When the Al2NTi6 (101) surface (space group I4/mmm) is calculated with r2SCAN, the E_surf is 1.96 J/m².

When the (210) surface of inverse Heusler Fe2CoSi (space group F-43m) is calculated with r2SCAN, the E_surf is 2.51 J/m².

We ran r2SCAN on the COsV2 (0001) surface (space group P63/mmc) and found that its E_surf is 2.94 J/m².

When the GaHf4N2 (20-21) surface (space group P63/mmc) is calculated with r2SCAN, the E_surf is 1.94 J/m².